Hf3Si3N8 (R3) | PET-OMat-S (machine-learned potential) | formation energy: -1.21 eV per atom
Ga3Al2NP4 (R3m) | PET-OMAD-S (machine-learned potential) | formation energy: -0.40 eV per atom